Task: estimate the DFT (r2SCAN) result for Sr6Cd2As2S5 (space group R-3m).
Answer: magnetic moment per atom 0.00 μ_B/atom

Task: estimate the DFT (r2SCAN) result for YZr12C8O8 (space group R-3m).
Answer: rigidity modulus 97 GPa and Young's modulus of elasticity 236 GPa

Task: estimate the DFT (r2SCAN) result for Al$_2$GeO$_5$ (space group C2/c, no. 15).
Answer: B$_0$ 236 GPa

Q: What does DFT (r2SCAN) give for the Sn$_3$Nb(111) surface (space group P4$_2$/mnm, no. 136)?
A: The r2SCAN molecular adsorption energy of NH$_3$ is -1.20 eV.

Task: estimate the G0W0@r²SCAN result for Ba$_6$BiScB$_6$O$_{18}$ (space group R-3, no. 148).
Answer: computed G₀W₀ quasiparticle band gap 6.41 eV

Task: estimate the DFT (r2SCAN) result for Sn$_2$Zr$_2$Y$_3$Sb (space group I4/mmm, no. 139) (remark: the magnetic order is undecided).
Answer: maximum on-site magnetic moment 0.28 μB, saturation magnetisation μ_0M_s 0.00 T, absolute value of the spin polarization at E$_F$ 0.00 % and ferromagnetic stabilization energy relative to the lowest competing magnetic order -3 meV per magnetic atom

Task: estimate the DFT (r2SCAN) result for Bi$_2$O$_3$ (space group I2$_1$3, no. 199).
Answer: magnetic moment per atom 0.00 μ_B/atom

Task: estimate the DFT (r2SCAN) result for BeMgSi$_2$O$_3$N$_2$ (space group P6$_3$/mmc, no. 194).
Answer: E$_{form}$ -2.24 eV per atom